DFT results

HSE06 hybrid DFT run on Sc4Ni5Zn (P4/mmm, no. 123), neutral C_i center, 40-atom cell (remark: doubtful: the cells may differ in a second way, such as a distortion that only some of them made, so their differences needn't come from the stated change) finished: mean density of states in a window of roughly ±0.4 eV centred on EF = 0.395 states/eV per atom
GGA-PBEsol run on MnPd14Cu (P4/mmm, no. 123) finished: mean density of states in a window of roughly ±0.4 eV centred on EF = 1.376 states/eV per atom, spin polarization near the Fermi level = 6.06 %, max. atomic spin moment ms = 3.891 μ_B
DFT-LDA run on A15 Ta3Au finished: mean density of states in a window of roughly ±0.4 eV centred on EF = 1.086 states/eV per atom
r²SCAN+D3(BJ) run on Rh2Cu5 (C2/c) finished: mean density of states in a window of roughly ±0.4 eV centred on EF = 0.895 states/eV per atom
r2SCAN meta-GGA run on Ca2AgZn3Sn4 (C222, no. 21), Bi_Sn center (site 3 of 3), 1 in 12 finished: mean density of states in a window of roughly ±0.4 eV centred on EF = 0.219 states/eV per atom
v2-sregTM run on Y3NiAl3Ge2 (P31m, no. 157), Ga_Ge center, 1 in 6 finished: mean density of states in a window of roughly ±0.4 eV centred on EF = 0.433 states/eV per atom
HSE06 hybrid DFT run on W3Mo3Ru7 (R3m, no. 160) finished: mean density of states in a window of roughly ±0.4 eV centred on EF = 0.775 states/eV per atom
GGA-PBEsol run on Sc5MoN6 (C2/m, no. 12), P_N center (site 2 of 2), 1 in 18 finished: mean density of states in a window of roughly ±0.4 eV centred on EF = 0.357 states/eV per atom